DFT results

amorphous phase of In-Ga-Zn-O with 4:1:1 cation stoichiometry, In atom (bonded to 5 O; 2.64 Å from the defect) at an O vacancy (charge +2; the missing O was bonded to 2 In and 1 Zn; nearest metals In at 2.3 Å, Zn at 2.4 Å, In at 2.6 Å, Zn at 2.9 Å and In at 3.1 Å); LAK on r2SCAN geometries (remark: such values missed their lab check, which had only other elements; a learned potential made the glass); quadrupole coupling C_Q of ¹¹⁵In -290 MHz
reaction AlH2(iPr-amd)* → AlH(iPr-amd)* + H* on Al-terminated Ni2Al3(10-11), iPr-amd: N,N'-diisopropylacetamidinate; harmonic transition-state theory on rev-vdW-DF2 (remark: this method missed its lab check on barriers); log10 of the forward rate constant in s⁻¹ (200 °C) 10.0; log10 of the forward rate constant in s⁻¹ (300 °C) 10.9; log10 of the forward rate constant in s⁻¹ (400 °C) 11.6; log10 of the backward rate constant in s⁻¹ (300 °C, per site at unit coverages) 6.0; log10 of the reaction probability per collision from the gas (300 °C) 0.0